DFT results

crystal & system & functional & force pulling the MoBr back (at 171.67 fs) [eV/Å] & force pulling the MoBr back (at 231.67 fs) [eV/Å] & force pulling the MoBr back (at 327.67 fs) [eV/Å] \\
\hline
initially bare Mo(110), then modified (added Br: 4.8 per nm²) & recoil ejection of MoBr from the surface, kick along the outward normal to the group MoBr as a whole with ligands that it shared with its neighbours, which has 10 Mo-Mo and 2 Br-Mo bonds to the surface and whose Mo lies 2.13 Å below the highest atom, 0.84 nm² cell at 0 K, one trajectory after a recoil of 9.63 eV & r²SCAN molecular dynamics & 1.55 & 0.90 & 0.24 \\